| formula | space group | system | method | result |
|---|---|---|---|---|
| HfNa2GeO5 | P2_1/c | spin-paired calculation | DFT-r2SCAN | enthalpy of formation -2.57 eV per atom |
| NbZrBaSe5 | P-1 | - | DFT-r2SCAN | maximum local moment m_max 0.48 μ_B; J_s 0.00 T; E(lowest non-FM order) − E(FM) -7 meV per magnetic atom |
| Zn4SbSe2Br | I-42m | - | DFT-r2SCAN | magnetic moment per atom 0.00 μB per atom |
| Bi4Ba3 | C2/m | spin-paired calculation | DFT-r2SCAN | enthalpy of formation -0.96 eV per atom |
| FeNiY2O6 | P2_1/c | - | r2SCAN+U | enthalpy of formation -2.68 eV per atom |
| NiHfAs2 | P4/nmm | - | r2SCAN+rVV10 | magnetic moment per atom 0.00 μB per atom |
| AlFe4La2Si3 | Amm2 | - | DFT-r2SCAN | cell volume per atom 17.8 Å³ per atom |
| FeSb3O6 | P2_1/c | - | r2SCAN+U+rVV10 | calculated smallest valence-to-conduction band separation at the same k-point 2.22 eV |